We ran r²SCAN+D3(BJ)-ATM on Sc$_5$SeS$_4$ [R$\bar{3}$m] and found that its density of states within about 0.2 eV of the Fermi level is 0.551 states/eV per atom. When Au$_2$In$_2$S$_3$Te [C2] is calculated with PET-OMat-S (machine-learned potential), the formation energy is -0.3 eV/atom. When SrGe$_3$Te$_4$ [Pm] is calculated with DFT-PBEsol, the calculated band gap is 0.5 eV. We ran DFT-r2SCAN on BaPbMnO4 [I4mm] and found that its density is 7.777 g/cm³, its mean distance to the nearest neighbour is 2.114 Å, its lattice constant a is 3.856 Å, its lattice constant c is 13.31 Å and its mean distance from the Pb site to its 9 nearest neighbours is 2.693 Å. We ran rev-vdW-DF2 on Al$_4$S$_3$Se$_2$Te [Cm] and found that its mean distance from the Al site to its first shell of neighbours is 2.511 Å. We ran MACE-MPA-0 (machine-learned potential) on La$_4$Tl$_2$O [I4/mmm] and found that its bulk modulus is 51 GPa. We ran HISS on Mn$_2$FeNi$_9$ [P$\bar{3}$m1] and found that its calculated band gap is 0.0 eV. When PdPt$_3$In$_4$ [Im$\bar{3}$m] (+1.5% uniaxial strain along [110]) is calculated with HISS+SOC, the volume is 17 Å³/atom. We ran DFT-PBEsol on CsLiSe [Cmcm] (remark: without LO-TO splitting) and found that its highest zone-center phonon is 613 cm-1. We ran DFT-r2SCAN on orthorhombic SrCuO$_2$ (-2% uniaxial strain along [010]) and found that its volume is 13 Å³/atom. We ran vdW-DF2 on W$_4$Pd [Fmmm] (remark: doubtful: it includes the strain energy of another functional's geometry) and found that its formation energy is 0.2 eV/atom. We ran DFT-PBEsol on Hf$_4$ZrRh [P4/mmm] and found that its formation energy is -0.3 eV/atom.